Ni₃C in P6₃22, hexagonal, (112̄0) face, 9.0 Å film
functional: r2SCAN
surface energy γ: 2.47 J/m2

Au₃RhNi₂Ag₆ in Cmmm, orthorhombic
functional: PBEsol
heat of formation: 0.13 eV per atom

SiGeC2 in Cm
functional: PET-MAD-S 1.6+D3(BJ) (machine-learned potential)
E_mix (ref. SiC and GeC, both P63mc): 7.044 meV/atom

GaInCdSe₂Te₂ in C2, monoclinic
functional: PET-OMat-S (machine-learned potential)
volume: 32.4 Å^3/atom

CuTaGe₂ in P4/nmm, tetragonal
functional: r2SCAN
cell parameter a: 3.671 Å
length of lattice vector c: 8.941 Å

Mn6CN2 in P-31m, neutral Mn vacancy, 27-atom cell, from the pure elements
functional: MACE-MPA-0 (machine-learned potential)
energy of formation: 1.28 eV

Al₃Cu₈Ru in P3m1, trigonal, gold replacing copper (Au_Cu) (site 1 of 8), 3.12% Au
functional: r2SCAN
DOS near E_F (about ±0.4 eV): 0.352 states/eV per atom

ordered MgSb₁.₅As₀.₅ in Cm, monoclinic
functional: r2SCAN
volume: 27.0 Å^3/atom